DFT results

r2SCAN gives YbRuIrGe2 [I-4m2] an enthalpy of formation of -0.73 eV per atom.
r2SCAN+rVV10 shifted to the HSE06 gap predicts that orthorhombic AuGdBaSe2S [Cmcm, No. 63] has a refractive index n (λ → ∞) of 2.68, an ε∞ of 7.18, a 589 nm refractive index of 2.94, a Δn(λ → ∞) of 0.058, a birefringence at 589 nm of 0.093 and an energy at which direct absorption first reaches 1 per micrometre of 2.47 eV.
r2SCAN+U gives rhombohedral Re2CoBa4O12 [R-3m, No. 166] a pressure derivative of the band gap of -25.3 meV/GPa, a theoretical V(dE_g/dV) of 2.72 eV, a theoretical rate of change of the minimum vertical gap with the natural logarithm of volume of 2.36 eV, a volume scaling exponent of the magnetic moment of -0.06 and an inverse volume compressibility of 107 GPa.
r2SCAN+rVV10 gives hexagonal BiRbCs2 [P6_3/mmc, No. 194] a Rb quadrupolar coupling constant CQ (absolute value) of 26.0 MHz, a position of the highest-frequency peak in the rubidium NQR spectrum of 13.0 MHz, an electric field gradient Vzz at Bi of 2.46 ×10²¹ V/m², an asymmetry parameter of the electric field gradient at Bi of 0.00, a Bi quadrupolar coupling constant CQ (absolute value) of 25.1 MHz and a position of the highest-frequency peak in the bismuth NQR spectrum of 4.18 MHz.
r2SCAN+U gives triclinic V3O5 (trivanadium pentoxide) [P-1, No. 2] a K0 of 211 GPa. Experimentally, V3O5 (phase not stated) has a bulk modulus of 269 GPa (single crystal, isothermal, linear P-V fit to 5.5 GPa, static compression).
r2SCAN predicts that trigonal Ga2Mo3TiC2 [P3m1, No. 156] has an average Bader charge of Ti of 1.49 e, an average Bader charge of Mo of 0.84 e, an average Bader charge of Ga of -0.41 e and an average Bader charge of C of -1.60 e.
r2SCAN gives orthorhombic Al3PtNb12 [Pmmm, No. 47] an average Bader charge of Nb of 0.23 e, an average Bader charge of Pt of -2.07 e and an average Bader charge of Al of -0.23 e.
r2SCAN predicts that orthorhombic In7Cu5Sc [Imm2, No. 44] has an interband ε2 at 0.5 eV of 68, an interband ε2 at 0.75 eV of 42, an interband ε2 at 1 eV of 37, an interband ε2 at 1.25 eV of 45, an interband ε2 at 1.5 eV of 48 and an interband ε2 at 2 eV of 41.
r2SCAN predicts that Zr2InSb2 [P4/mbm] has a cell volume per atom of 24.0 Å^3/atom.
r2SCAN+rVV10 predicts that rhombohedral ULa3Cs3Te8 [R-3m, No. 166] has a n(U 5f) per atom summed over filled states of 2.9, a centre of gravity of the occupied U 5f states with respect to the top of the valence band of -0.57 eV, a n(Te 5s) per atom summed over filled states of 1.7, a centre of gravity of the occupied Te 5s states with respect to the top of the valence band of -10.12 eV, a n(Te 5p) per atom summed over filled states of 4.7 and a centre of gravity of the occupied Te 5p states with respect to the top of the valence band of -1.63 eV.
r2SCAN gives rhombohedral Ga3O7P [R3m, No. 160] an elastic shear modulus of 67.6 GPa, a modulus of elasticity of 179 GPa, a Poisson coefficient of 0.33, a density of 4.81 g/cm3, an inverse volume compressibility of 172 GPa and a universal elastic anisotropy index of 0.13. Experiment gives it a density of 4.807 g/cm³ (single crystal, 293 K, X-ray density, single-crystal XRD).
r2SCAN+rVV10 predicts that tetragonal TaCs3Cl7 [P4/mbm, No. 127] has a tantalum site moment of 0.54 μ_B.